First-principles data

the aqueous equilibrium [Pd(H2O)4]²⁺ + C3H3N2⁻ ⇌ [Pd(C3H4N2)(OH)(H2O)2]⁺ + H2O, ligand, in any protonation state: imidazole | ωB97M-V/SMD//B3LYP-D4 with 12 explicit outer waters plus a DLPNO-CCSD(T) correction found without them (remark: the same calculation in ωB97M-V/SMD missed its lab check; the method's mean absolute error on like measurements is 2.3 log units; a structure keeps a stray imaginary mode) | log10 of the association constant at 25 °C 24.9
surface step NH2* + O* → NH* + OH* on the (111) face of platinum | harmonic transition-state theory on RPBE//rev-vdW-DF2 | log₁₀(k_1/s⁻¹), forward step, per site with θ = 1 for each adsorbed reactant, T = 200 °C 4.3 | log₁₀(k_1/s⁻¹), forward step, per site with θ = 1 for each adsorbed reactant, T = 300 °C 5.9 | log₁₀(k_1/s⁻¹), forward step, per site with θ = 1 for each adsorbed reactant, T = 400 °C 6.9 | log10 of the backward rate constant in site⁻¹ s⁻¹ at 300 °C and unit coverages 4.7
diniobium nitride (Nb2N) in P-31m, #162, interstitial silver (Ag_i) diffusion | DFT (r2SCAN) | Bader charge of Ag in the lowest-energy configuration -1.16 e | local magnetic moment on Ag in the most stable configuration 0.0 Bohr magnetons | relaxation volume in the lowest-energy state 22.1 Å³ | shortest Ag-Nb distance in the lowest-energy state 2.42 angstrom
graphite (0001), one impact of a neutral 30 eV Ar atom, incident along the normal, aimed at a point 0.1 Å from the highest C atom, on a line that passes 0.10 Å from C at the top and 1.36 Å from C at the top, slab at 0 K, depths below the host's highest atom, negative above it | r2SCAN molecular dynamics (remark: one trajectory, not a mean) | depth of the impinging particle after 1.1 fs of simulation time -3.42 angstrom | depth of the impinging particle after 6.5 fs of simulation time -2.77 angstrom | depth of the impinging particle after 12 fs of simulation time -2.12 angstrom | depth of the impinging particle after 17.9 fs of simulation time -1.48 angstrom | depth of the impinging particle after 22.5 fs of simulation time -1.11 angstrom | depth of the impinging particle after 29.4 fs of simulation time -0.79 angstrom
tetragonal HfO2 (P42/nmc), epitaxially strained to the (001) plane of the polar phase at +1% biaxial strain, in its own lowest-energy orientation | DFT-PBEsol (remark: not checked against measurements) | average ion-clamped dielectric constant ε_∞ 5.14
bare amorphous Al2O3, Cl atom (bonded to Hf; Cl-Hf 2.36 Å) of intact adsorbed HfCl4, coverage 0.90 per nm² | r2SCAN ΔSCF on r2SCAN+rVV10 geometries (remark: its lab check passed, but had no case like this; one small patch, and a learned potential made the glass; at best metastable, as a reacted form is lower) | Cl 2p3/2 binding energy (referenced to the vacuum level of the adsorbate-free surface, calibrated to one measured line) 204.69 eV
bare Cu(111), Br atom (bonded to 3 Cu of the surface) of reacted SiBr4 (split into Br3Si (on Cu) and Br (on Cu)), coverage 1.14 per nm² | PBEsol ΔSCF on r2SCAN+rVV10 geometries (remark: its lab check passed, but had no case like this; other products may be lower) | bromine 3d5/2 electron binding energy below the Fermi level after calibration against a single experimental peak 68.80 eV
vacuum-separated Hf0.5Zr0.5O2 (010) slab containing 2 cation planes and constructed from the non-centrosymmetric orthorhombic structure (space group Pca2_1), [001] polar axis, Hf and Zr on alternating atomic planes, H2O adsorbed on both surfaces at 2 per 27 Å² each | r2SCAN+rVV10 (remark: not checked against measurements) | mean cation–O bond length for 4-coordinate O at the surface 2.17 angstrom | average Bader charge on surface O atoms bonded to 4 cations -1.34 e | ⟨d_M–OH⟩ for 1-coordinate surface OH 2.00 angstrom | average Bader charge per surface OH with 1 cation neighbor -0.66 e | average bond length of surface OH bridging 2 metal atoms 2.16 angstrom | ⟨q_Bader⟩ of μ_2-OH at the surface -0.68 e
single gas-phase pair of neutral Sr and Rh atoms, spin-polarized (unrestricted), lowest state found | scalar-relativistic CCSD(T) (remark: unlike r2SCAN's) | net unpaired electron count at an internuclear distance of 0.45 Å 1
α-gallium nitride, interstitial fluorine (F_i) diffusion, path: the lowest for long-range travel along one line, charge -1 | hybrid DFT (HSE06) (remark: a rival form or path lies close; not checked against measurements) | activation volume for migration (positive when the barrier increases with pressure) 2.3 Å³ | strain derivative of the migration barrier for biaxial strain in the (001) plane (tensile positive) -231 meV/% | strain coefficient of the migration energy under uniaxial tension along [100] -79 meV/%
initially bare Si(111), with adatoms and rest atoms (2×2), after adsorbing 3.9 H per nm², 1.53 nm² cell | r2SCAN+rVV10 | q_H from Bader charge analysis, averaged over added H with 1 Si in the first coordination shell -0.67 e | mean H-Si bond length for added hydrogen bonded to 1 Si 1.497 angstrom
amorphous SiO2 with 4.1 OH per nm², (ethylcyclopentadienyl)(pyrrolyl)ruthenium adsorbed, 1.45 nm² cell | transition-state theory on ωB97M-V//r2SCAN+rVV10 (remark: not checked against measurements; one patch of a glass that a learned potential made; the slab has a lower form) | molecular desorption activation energy from the local Arrhenius slope at 250 °C 1.40 eV | log10(k_des/s⁻¹) for molecular desorption at 150 °C 2.0 | log10(k_des/s⁻¹) for molecular desorption at 250 °C 5.3 | log10(k_des/s⁻¹) for molecular desorption at 350 °C 7.4 | log10(k_des/s⁻¹) for molecular desorption at 450 °C 8.9
*Al(C2H5)(CH3) → *Al(CH3) + *C2H5 on the Al-terminated (110) facet of Al3Ti | harmonic transition-state theory on rev-vdW-DF2 (remark: this method missed its lab check on barriers; no saddle, as the path falls straight to the products) | log10 of the rate constant of the forward reaction in s⁻¹ at 200 °C 12.0 | log10 of the rate constant of the forward reaction in s⁻¹ at 300 °C 12.0 | log10 of the rate constant of the forward reaction in s⁻¹ at 400 °C 12.0 | log10 of the backward rate constant in site⁻¹ s⁻¹ at 300 °C and unit coverages 11.5
a-Hf2Si2O5N2, reaction Si-O + H2O → Si-OH + H-O of one molecule with one Si-O bond, one typical scissile bond of 1.59 Å, first coordination shell of the attacked Si: 4 O, of the leaving O: 1 Si and 1 Hf subtending 129° | r2SCAN on r2SCAN+rVV10 geometries (remark: barely checked against measurements; a learned potential made the glass; other bonds change too; probably about 0.2 eV too low, to judge by coupled cluster on molecules; the search is unsure in glasses with a metal; includes the molecule's move from another atom, where it may react more easily; the attacked bond doesn't fully break) | barrier to reaction from the molecule's energetically most favourable state beside the bond 1.41 eV
wurtzite AlN with Zn on 8.33% of the cation sites and Si on 8.33% of the cation sites, stress-free, one quasi-random Al40Zn4Si4N48 cell, uniform polarization reversal through the layered hexagonal structure | HSE06 on r2SCAN+rVV10 geometries | calculated band gap (at the transition state) 4.33 eV
step Nb(CH3O)2* + H* → Nb(CH3O)* + CH3OH* on NbSi2(10-12) with Si termination | harmonic transition-state theory on RPBE//rev-vdW-DF2 (remark: a lower path, on which other bonds change too, may exist; only an estimate, as no saddle converged) | log₁₀(k_1/s⁻¹), forward step, per site with θ = 1 for each adsorbed reactant, T = 200 °C -8.7 | log₁₀(k_1/s⁻¹), forward step, per site with θ = 1 for each adsorbed reactant, T = 300 °C -4.9 | log₁₀(k_1/s⁻¹), forward step, per site with θ = 1 for each adsorbed reactant, T = 400 °C -2.3 | log10 of the backward rate constant in site⁻¹ s⁻¹ at 300 °C and unit coverages 1.8
ZrRu3C in Pm-3m, #221, r2SCAN-optimized geometry | r2SCAN + SOC | Fermi velocity averaged over the Fermi surface 5.82 ×10⁵ m/s
bond scission of adsorbed SiH2Cl2 that gives SiHCl2* and H* on molybdenum (321) | rev-vdW-DF2 (remark: it probably has a faster way to split; the saddle is mainly another motion than the bond's breaking; further bonds break past the saddle) | length of the breaking Si-H bond in the transition state 1.54 angstrom | abs(ν_imag) at the TS, rigid slab 140 cm-1 | net QTAIM charge on the adsorbate in the transition state -0.25 e | zero-point energy contribution to the forward activation barrier -0.07 eV
CsCl-type ScCu, r2SCAN-optimized geometry | HSE06 + Boltzmann transport with a constant mean free path (remark: not checked against measurements) | transverse ordinary magnetoresistance Δρ/ρ_0 (three-axis mean, B × mean free path = 100 T·nm) 0.93 % | transverse ordinary magnetoresistance Δρ/ρ_0 (three-axis mean, B × mean free path = 1000 T·nm) 20 % | longitudinal orbital MR (three-axis average, field × mean free path = 100 T nm) 0.36 % | longitudinal orbital MR (three-axis average, field × mean free path = 1000 T nm) 6.9 %
bare W(110) vs. amorphous Si3N4, NH2 and NH densities 4.3 and 4.3 nm⁻², initial uptake of dichlorobis(cyclopentadienyl)hafnium after the inhibitor (dimethylamino)trimethylsilane (100 Pa; a layer with a one-molecule gap in each cell wherever it stays), precursor gas at 10 Pa | transition-state theory on optB88-vdW//r2SCAN+rVV10 (no better than guessing on published processes) (remark: r2SCAN+rVV10 missed its lab check on sticking probabilities; first steps on ideal surfaces, not a film's selectivity; one patch of a glass that a learned potential made; the reference surface relaxed to a lower form; the slab has a lower form; this approach missed its lab check on selectivity; uptake on W(110) may be too high) | log10 of the uptake selectivity for W(110) over Si3N4 (ratio of rates) at 150 °C 6.1
wurtzite ZnO in P63mc, In on Zn's site next to Sn on Zn's site, charge +1, atom: O with 2 Zn at 1.97 to 1.99 Å, 1 In at 2.12 Å and 1 Sn at 2.20 Å, 2.1 Å from the defect | r2SCAN ΔSCF (remark: such values missed their lab check) | O 1s core-level shift relative to the perfect crystal 0.11 eV | initial-state contribution to the O 1s core-level shift relative to the perfect crystal 0.67 eV | final-state contribution to the O 1s core-level shift relative to the perfect crystal -0.56 eV
an O vacancy near the interface of Hf0.5Zr0.5O2/SiO2 on Si(001), 3.7 Å into the amorphous Hf0.5Zr0.5O2 from interface 3, the second interface of SiO2 with Hf0.5Zr0.5O2, at a site bonded to 2 Hf + 1 Zr, Fermi level at the VBM of Si, against O2 molecules | hybrid DFT (HSE06) (remark: one site in one model; a lower structure may be missing; not checked against measurements) | E_form(q = +2) 4.98 eV
the reaction Ru(dmbd)(CO)2* → Ru(CO)2* + dmbd* on Ru(0001), dmbd: 2,3-dimethylbutadiene | harmonic transition-state theory on rev-vdW-DF2 (remark: this method missed its lab check on barriers; an earlier saddle may be higher; only an estimate, as no saddle converged) | log10 of the rate constant of the forward reaction in s⁻¹ at 200 °C 1.3 | log10 of the rate constant of the forward reaction in s⁻¹ at 300 °C 3.6 | log10 of the rate constant of the forward reaction in s⁻¹ at 400 °C 5.2 | log10 of the backward rate constant in site⁻¹ s⁻¹ at 300 °C and unit coverages 1.0
gaseous MoBr2(CO), name: dibromo(carbonyl)molybdenum | ωB97X-D3(BJ) | zero-point energy 0.243 eV | lowest harmonic vibrational frequency 16 cm-1 | highest harmonic frequency 2170 cm-1
gas-phase dissociative ionization e⁻ + C5Me5H → C10H15 (SMILES [CH2]C1=C(C)C(C)C(C)=C1C) + H⁺ + 2 e⁻, parent molecule: pentamethylcyclopentadiene | ωB97M-V//ωB97X-D3(BJ) | 0 K thermochemical threshold energy 17.07 eV
F_O in a-Ga2O3, O site originally coordinated by three Ga at 1.85, 1.85 and 1.96 Å, Fermi level at the CBM, relative to ½F2 and ½O2 | HSE06 (relaxed in HSE06) (remark: a learned potential made the glass; not checked against measurements; one site in one model) | E_form, charge state +1 -0.31 eV
nitrogen substituting for oxygen in amorphous indium gallium zinc oxide (In:Ga:Zn = 3:1:2), at an O site originally bonded to Zn at 1.94 Å, Ga at 1.95 Å, Zn at 2.06 Å, In at 2.24 Å, Fermi level at the conduction band minimum, against ½N2 and ½O2 | HSE06 (relaxed in HSE06) (remark: a learned potential made the glass; not checked against measurements, and a related check on crystals missed; one site in one model; may include the glass's own relaxation) | E_form, charge state +1 4.91 eV | E_form, charge state 0 4.66 eV | E_form, charge state -1 3.41 eV
Ge-doped polar orthorhombic Hf0.5Zr0.5O2 (Pca2₁) with Ge on 9.38% of cation sites, fully relaxed, one Zr15Hf14Ge3O64 special quasirandom structure (SQS), single-domain, x_1 along the long axis and x_3 along P, with P referenced to fluorite | r2SCAN+rVV10 | clamped-ion piezoelectric stress constant e33 0.53 C m⁻² | e33 (internal-strain contribution) -2.50 C m⁻² | clamped-ion elastic modulus C33 452 GPa
gas-phase reaction VCl4 + HF → VFCl3 + HCl | transition-state theory on CCSD(T)//PBE0-D3(BJ) (remark: not checked against measurements; the barrier from the reactants' complex may be much higher) | log10 of the pseudo-first-order rate coefficient (s⁻¹) at 200 °C under 100 Pa of the co-reactant -2.7 | log10 of the pseudo-first-order rate coefficient (s⁻¹) at 300 °C under 100 Pa of the co-reactant -1.7 | log10 of the pseudo-first-order rate coefficient (s⁻¹) at 400 °C under 100 Pa of the co-reactant -0.9
YAG (YAG), interstitial ruthenium atom (Ru_i) | r2SCAN with HSE06 band edges (remark: a lower state may be missing; less sure for a partly filled d or f shell; an unsure finite-size correction; the host's gap may be too narrow) | (5+/4+) level relative to the valence band maximum 0.92 eV | (5+/4+) level's depth below the conduction band minimum 5.34 eV | (4+/3+) level relative to the valence band maximum 1.44 eV | (4+/3+) level's depth below the conduction band minimum 4.81 eV | (3+/2+) level relative to the valence band maximum 2.54 eV | (3+/2+) level's depth below the conduction band minimum 3.71 eV
4H-silicon carbide, titanium-for-silicon substitution adjacent to an interstitial nitrogen atom (Ti_Si–N_i), 4H polytype, charge -1, Cs symmetry, local vibrational mode: the highest of 4, an asymmetric C-N-Si stretch | DFT (r2SCAN) | harmonic ¹⁴N → ¹⁵N isotope shift for the defect N atom -29.6 cm-1 | change in harmonic vibrational frequency when carbon-13 replaces one carbon-12 atom 1.38 Å from the defect's nitrogen -17.2 cm-1
β-Si3N4(10-10) with 4.5 NH2 and 4.5 NH per nm², etch step (*N)3Si(NH2) + HF(g) + HF(g) → (*N)3SiF + HF(g) + NH3(g) (HF replacing NH2, with a second HF as the proton's relay), 1.32 nm² cell | HSE06-D3(BJ)//r2SCAN+rVV10 | calculated band gap of the thin slab before the reaction step, including surface states 4.67 eV | E_HOMO (slab, before reaction, vs. vacuum) -5.52 eV | pre-reaction lowest unoccupied energy level of the slab with respect to vacuum -0.85 eV | calculated electronic band gap of the thin slab model at the end of the step, including surface states, with any evolved gas removed 4.84 eV | highest occupied eigenvalue of the reacted slab, referenced to the vacuum level, with no gas-phase products present -5.70 eV | lowest unoccupied orbital energy ε_LUMO of the slab relative to E_vac (post-step, any volatile product removed) -0.86 eV